DFT results

| Crystal | Case | Functional | Remark | Lattice constant (fixed at the lone layer's) [Å] | Interlayer binding energy (per interface) [meV/Å²] | Electrostatic potential step (vacuum above minus below) [mV] | Out-of-plane 2D polarization (positive upward) [pC/m] |
|---|---|---|---|---|---|---|---|
| 4L WSe2 in the AbA/CaC/AcA/CbC configuration | sites lettered from the bottom, anions in capitals | rev-vdW-DF2 | not checked against measurements | 3.299 | 22.65 | 0.0 | 0.000 |